Computed values

At the r2SCAN level, monoclinic Ba<sub>2</sub>CdNpO<sub>6</sub> (P2<sub>1</sub>/c) shows a net magnetic moment μ of 0.00 Bohr magnetons per atom.